Simulation summary

Q: What does r2SCAN give for the (100) surface of orthorhombic Sc2Nb3Si4 (Pnma) (top layer half a layer of Sc, then Si)?
A: The specific surface energy is 2.35 J/m².